| Crystal | Symmetry | Case | Theory | Remark | Result |
|---|---|---|---|---|---|
| hafnium zirconium oxide HfZrO₄ | P2₁ | nitrogen at an interstitial site (Nᵢ), atomically ordered alloy | G0W0@r²SCAN + r²SCAN relaxation energies | a lower state may be missing; the host's gap may be too narrow; not converged with the cell's size; not checked against measurements | transition level ε(+3/+1) measured from the VBM 1.47 eV; transition level ε(+1/0) measured from the VBM 2.39 eV; transition level ε(0/-1) measured from the VBM 2.90 eV |
| single Pb atom on freestanding 1H-WS₂ monolayer with one S vacancy in the top S layer | - | - | HSE06+rVV10 on r²SCAN+rVV10 geometries | the same calculation in r2SCAN+rVV10 missed its lab check | E_sheet + E_free atom − E_sheet+atom at the most stable site 3.28 eV; ETS − E_free atom for penetration through the sheet 5.38 eV; energy relative to an adatom on the pristine sheet at its deepest site -2.34 eV; saddle-point energy for permeation through the sheet, relative to an adatom on the pristine sheet 6.33 eV |
| wurtzite-structure Al₀.₈₃Sc₀.₁₇N with 8.33% of its cation sites occupied by In | - | unstressed single-domain crystal, disorder represented by a single Al₃₆Sc₈In₄N₄₈ quasirandom cell | r²SCAN+rVV10 | not checked against measurements | piezoelectric constant e33 1.84 C m⁻²; piezoelectric constant e31 -0.67 C m⁻²; piezoelectric constant e15 -0.32 C m⁻²; effective piezoelectric stress coefficient e31,f of a clamped film -1.46 C m⁻² |
| CoSi2 | Fm-3m | fluorite-type structure, in shear on (111) along [-1-12], other stresses relaxed | r²SCAN | - | separation of the neighboring silicon atoms pulled apart most when sheared to 0% strain 2.656 Å; separation of the neighboring silicon atoms pulled apart most when sheared to 1.4% strain 2.685 Å; separation of the neighboring silicon atoms pulled apart most when sheared to 3.5% strain 2.730 Å; separation of the neighboring silicon atoms pulled apart most when sheared to 7% strain 2.814 Å; separation of the neighboring silicon atoms pulled apart most when sheared to 10.5% strain 2.912 Å |
| vacancy-compensated Mn-doped Hf₀.₅Zr₀.₅O₂ (monoclinic, P21/c) with 6.25% Mn on cation sites and 3.12% vacancies on O sites | - | stress-free, Hf₁₅Zr₁₅Mn₂O₆₂ SQS supercell, one configuration | r²SCAN+rVV10 | - | monoclinic angle 99.4 deg; cell volume per cation 34.66 Å³; M_tot per cell (spin only, FM start) 10 Bohr magnetons |
| loss of O⁻ from gaseous Ge(O)H₂⁻ to give GeH₂ | - | - | ωB97M-V//ωB97X-D3(BJ) | not checked against measurements | ΔE_diss(0 K) 4.01 eV |
| In-Ga-Zn oxide (amorphous, 2:1:2 metal atomic ratio) | - | Zn atom (neighbours O at 1.97, 1.97, 1.98 and 2.03 Å; nearest metal Ga at 2.91 Å; 4.94 Å from the defect) at an O vacancy (charge +1; the missing O was bonded to 1 In, 1 Ga and 1 Zn; nearest metals Ga at 1.8 Å, Zn at 1.9 Å, In at 2.4 Å, Zn at 3.3 Å and Zn at 3.4 Å) | LAK on r²SCAN geometries | a learned potential made the glass; this form is never the stable one in HSE06 | atomic s spin population ρs in the PAW sphere 0.004 electrons; p spin population ρp inside the atom's PAW sphere 0.003 electrons; spin-up minus spin-down d occupation in the atom's PAW sphere 0.003 electrons |
| intermediate in the aqueous cleavage of the Si-O bond of Si(CH3)3-OSiH3 (a cluster model of a low-k organosilicate) by NH2O⁻ | - | 3 further explicit waters, etchant at 1 mol/L, associative path; at this point: adduct | ωB97M-V/SMD//B3LYP-D4 | - | Wiberg bond order (WBO) of the silicon–oxygen bond to the leaving group 0.48; IAO partial charge of the central Si 1.51 e; q_IAO(leaving O) -1.05 e |
| a-Si₃N₄ slab terminated by NH₂ (4.3 nm⁻²) and NH (4.3 nm⁻²) | - | tetrakis(dimethylamido)hafnium adsorbed on a full inhibitor layer of butyltrihydroxysilane (bound by Si(nBu)(OH)3 + NH2* → SiC4H11O3* + NH3; 3.4 per nm²), 1.16 nm² surface unit cell | HSE06-D3(BJ)//r²SCAN+rVV10 | not checked against measurements; one patch of a glass that a learned potential made; the slab has a lower form | molecular ΔE_ads (negative for binding) -0.78 eV |
| otherwise bare Si(001)-2×1 with one P atom in the nearest like top site that isn't bonded to the site | - | reaction SiH2* → SiH* + H* (decomposition of an adsorbed fragment; the group's H moves to a surface Si atom that is two bonds from its site) bridging the two atoms of one dimer (Si and Si), surface cell area 2.36 nm² | HSE06-D3(BJ)//r²SCAN+rVV10 | r2SCAN+rVV10 missed its lab check on barriers | activation energy barrier (Ea) 0.88 eV; activation energy for the back reaction 0.94 eV |
| HF on am-HfO₂ with a surface OH concentration of 6.7×10¹⁴ cm⁻² | - | associative (non-dissociative) adsorption at 0.84 nm⁻² | RPA+rSE@PBEsol//r²SCAN+rVV10 | not checked against measurements; partly dissociated, with a bond stretched by over 18%; one small patch, and a learned potential made the glass; at best metastable, as a reacted form is lower in r2SCAN+rVV10 | Ead (negative values indicate attraction to the surface) -0.85 eV |
| interstitial H near the interface of amorphous Al2O3 on amorphous InGaZn4O7 | - | 2.1 Å into the amorphous InGaZn4O7 from interface 2, bonded to 1 O at charge +1, bonded to 1 O at charge -1, Fermi level at the VBM of amorphous InGaZn4O7, against H2 molecules | HISS | one site in one model; includes a wider rearrangement of the stack; the H stays a proton, with its electrons on the stack's own atoms; not converged with the cell's size; its depth differs with its charge; not checked against measurements | defect formation energy in charge state -1 4.16 eV |
| decomposition of adsorbed CF₃C(O)CC(CF₃)O to adsorbed CC(CF₃)O and adsorbed CF₃CO on the Rh(111) surface | - | - | harmonic transition-state theory on rev-vdW-DF2 | this method missed its lab check on barriers | log10 of the forward rate constant in s⁻¹ at 200 °C 6.4; log10 of the forward rate constant in s⁻¹ at 300 °C 7.5; log10 of the forward rate constant in s⁻¹ at 400 °C 8.3; log10(k_rev/s⁻¹) at 300 °C, per site at unit coverages 4.4 |
| cubic In₂O₃ | - | substitutional sulfur impurity at the oxygen site (S_O), charge state +3, total spin 1/2, approximate point group C1 | PBEsol on HSE06 geometries | this charge is never the stable one | sum of In atomic spin populations 0.03 electrons; sum of O atomic spin populations 0.62 electrons; sum of S atomic spin populations 0.36 electrons |
| C₂H₆(ads) → C₂H₅(ads) + H(ads) on IrAl(110) with mixed Al/Ir termination | - | - | optB88-vdW//rev-vdW-DF2 | not checked against measurements | reaction energy with each species adsorbed separately 0.01 eV |
| dissociative electron ionisation of isolated RhH(PF₃) (products: RhH, PF₃⁺, 2 e⁻) | - | - | PBE0-D3(BJ)//ωB97X-D3(BJ) | not checked against measurements | thermodynamic threshold (T = 0 K) 13.21 eV |
| second saddle point on the pathway for aqueous-phase Si–N cleavage by HF in a Si(NHSiH₃)F₂–NHSiH₃ cluster representing silicon nitride | - | 3 further explicit waters, etchant at 1 mol/L, associative path; at this point: H transfer | B3LYP-D4/C-PCM | - | Si–N distance to the leaving group 1.799 Å; magnitude of the imaginary vibrational frequency 847 cm^-1 |
| In-Ga-Zn oxide (amorphous, 3:1:1 metal atomic ratio) | - | Zn atom (neighbours O at 2.00, 2.03 and 2.04 Å; H at 1.70 Å; nearest metal Zn at 3.08 Å; 1.7 Å from the defect) at an O vacancy holding two H (charge 0; as two H on metals; the missing O was bonded to 1 In and 3 Zn; nearest metals Zn at 1.9 Å, Zn at 2.1 Å, In at 2.1 Å, Zn at 2.8 Å and Zn at 3.3 Å) | LAK ΔSCF on r²SCAN geometries | not checked against measurements; a learned potential made the glass | Zn 2p chemical shift in binding energy, referenced to the average of all Zn sites in the defect-free film 0.27 eV |
| the reaction AlH(N(CH3)3)* → Al(N(CH3)3)* + H* on Al-terminated Al3Ti(110) | - | - | harmonic transition-state theory on rev-vdW-DF2 | this method missed its lab check on barriers; the saddle has no imaginary mode on a rigid slab | log10 of the forward rate constant in s⁻¹ at 200 °C 7.4; log10 of the forward rate constant in s⁻¹ at 300 °C 8.3; log10 of the forward rate constant in s⁻¹ at 400 °C 9.0; log10(k_rev/s⁻¹) at 300 °C, per site at unit coverages 9.5 |
| fluorinated rutile SnO2(110), with 4.7 terminal F and 4.7 bridging F per nm² | - | etch step *SnF + HF(g) → *SnF-F + H (on 1 O) (HF splitting its H-F bond), 1.29 nm² supercell | r²SCAN+rVV10 | sensitive to the slab's thickness; charges from the smooth valence density | transition-state Bader charge q of the reacting oxygen atom -1.29 e; transition-state Bader charge q of the reacting tin atom 2.61 e; transition-state Bader charge q of the reacting fluorine atom -0.70 e; transition-state Bader charge q of the reacting hydrogen atom 0.69 e |
| an adlayer of NH3 on Si-terminated TaSi2(10-12) | - | 1.53 nm² cell | RPBE//rev-vdW-DF2 | not checked against measurements | mean energy of adsorption per adsorbed species at 0.7 nm⁻² (more negative = stronger binding, zero = unbound) -0.45 eV; mean energy of adsorption per adsorbed species at 2.6 nm⁻² (more negative = stronger binding, zero = unbound) -0.25 eV; mean energy of adsorption per adsorbed species at 3.9 nm⁻² (more negative = stronger binding, zero = unbound) -0.10 eV; mean energy of adsorption per adsorbed species at 4.6 nm⁻² (more negative = stronger binding, zero = unbound) -0.04 eV; mean energy of adsorption per adsorbed species at 5.2 nm⁻² (more negative = stronger binding, zero = unbound) 0.03 eV |
| clean Si(001)-2x1 | - | reaction C2H2(g) → C2H2* (addition to dangling bonds; one C atom bonds to each site) at the two atoms of one dimer (bare Ge and bare Ge), surface cell area 2.36 nm² | transition-state theory on r²SCAN+rVV10 | this method missed its lab check on barriers | base-10 logarithm of the per-site rate (s⁻¹, per free site) of barrier crossing from the gas at 1 Torr and 600 °C 4.8; base-10 logarithm of the per-site rate (s⁻¹, per free site) of barrier crossing from the gas at 1 Torr and 800 °C 4.4; base-10 logarithm of the per-site rate (s⁻¹, per free site) of barrier crossing from the gas at 1 Torr and 1000 °C 4.2; log10 k_ads→TS (k in s⁻¹) at 400 °C 10.5; log10 k_ads→TS (k in s⁻¹) at 600 °C 10.8; log10 k_ads→TS (k in s⁻¹) at 800 °C 11.1 |
| model SiOCH: methylated a-SiO₂, 2.8 Si-CH₃ nm⁻², 1.4 OH nm⁻² | - | bis(dimethylamino)dimethylsilane adsorbed, 1.45 nm² surface unit cell | HSE06-D3(BJ)//r²SCAN+rVV10 | not checked against measurements; one patch of a glass that a learned potential made; the slab may have a lower form | molecular ΔE_ads (negative for binding) -0.95 eV |
| loss of one H atom from adsorbed CH₃C(CH₂)CHC(CH₂)CH₂ to the Ru(101̄5) surface, leaving CH₃C(CH)CHC(CH₂)CH₂* and H* | - | - | optB88-vdW//rev-vdW-DF2 | the same calculation in rev-vdW-DF2 missed its lab check | forward activation barrier from the adsorbed reactant 0.80 eV |
| adsorbed SiHCl₃ on the Si-terminated (011) surface of MnP-type RhSi (axis convention b < a < c) | - | - | RPBE//rev-vdW-DF2 | the same calculation in rev-vdW-DF2 missed its lab check | adsorption energy, with more negative values meaning stronger binding 0.23 eV; E_form (ref. HCl(g), SiH₄(g), H₂(g)) -1.91 eV |
| H₃PO₄-mediated Ge–Si bond scission in the SiGe model cluster Ge(SiH₃)(OH)₂-SiH₃ in water | - | 3 added explicit waters, c(etchant) = 1 mol/L, direct no-adduct path instead of the lowest path located | PBE0-D3(BJ)/SMD//B3LYP-D4 | this method missed its lab check; ωB97M-V's barriers for Ge and SiGe are far above those from measured etch rates | Gibbs energy of activation at 25 °C taken as the largest increase from the reactants or any preceding minimum 150.4 kJ mol⁻¹ |
| gas-phase reaction MoOF4 + Si(NH2)(OSiH3)3 → Mo(OSi(OSiH3)3)(NH2)F4 | - | second reactant: a molecular model of an amino group on oxide; surface modeled: silicon oxynitride | ωB97X-D3(BJ) | - | Hirshfeld charge of Mo in the first reactant 1.13 e; Si–N bond length (reacting bond, second reactant) 1.70 Å; BO_Mayer(Si–N) of the reacting bond in reactant 2 1.31; Si Hirshfeld charge (reaction site, second reactant) 0.58 e |
| gas-phase reaction IrBr3 + NH3 → IrBr2(NH2) + HBr | - | - | ωB97M(2)//PBE0-D3(BJ) | not checked against measurements; a ground state's spin is unsure; the products need a change of spin; the barrier from the reactants' complex may be much higher | one-step enthalpic barrier at 298 K, measured from the isolated reactants 22.1 kJ mol⁻¹ |
| amorphous InGaZnO4 of low density (5.53 g/cm³) | - | O atom (bonded to 1 In, 1 Ga and 1 Zn; 3.59 Å from the defect) at interstitial H (charge -1; as a hydroxyl; nearest metals Ga at 2.4 Å, Zn at 2.5 Å, In at 3.1 Å, Ga at 3.4 Å and Zn at 3.6 Å) | LAK on r²SCAN geometries | such values missed their lab check; a learned potential made the glass; metals trap two of the electrons, and in HSE06 such forms are almost never as stable as charge +1; includes a lasting rearrangement of the glass | electric quadrupole coupling constant C_Q of the O-17 nucleus 4.10 MHz |
| reaction Ti(C6H6)2* → Ti(C6H6)* + C6H6* on Si-terminated C54-TiSi2(111) precovered with 17.6 Si per nm² | - | 1.82 nm² surface supercell | optB88-vdW//rev-vdW-DF2 | the same calculation in rev-vdW-DF2 missed its lab check on clean surfaces' barriers; the layer is metastable; DFT didn't follow the whole path; the clean surface's cell may differ in width; the clean surface's value is doubtful | coverage-induced shift of the transition-state energy from its clean-surface value, both relative to the gas phase -0.09 eV |
| gaseous VH | - | name: vanadium monohydride | binary-encounter-Bethe (BEB) theory on Hartree-Fock orbitals with an ωB97M-V threshold | not checked against measurements; Hartree-Fock's electronic state may differ from DFT's | total EI cross section (8 eV) 0.265 Å²; total EI cross section (10 eV) 0.766 Å²; total EI cross section (12 eV) 1.44 Å²; total EI cross section (15 eV) 2.42 Å²; total EI cross section (20 eV) 3.58 Å²; total EI cross section (30 eV) 4.67 Å² |
| pristine InP(110) | - | reaction P2(g) → P2* (adsorption of a growth species), 1.47 nm² surface cell | r²SCAN+rVV10 | its k-points omit Γ, so the gap may be too wide | highest occupied level of the slab (before adsorption, relative to vacuum) -5.62 eV; lowest unoccupied level of the slab (before adsorption, relative to vacuum) -3.66 eV; highest occupied level of the slab (with the molecule adsorbed, relative to vacuum) -5.64 eV; lowest unoccupied level of the slab (with the molecule adsorbed, relative to vacuum) -4.10 eV |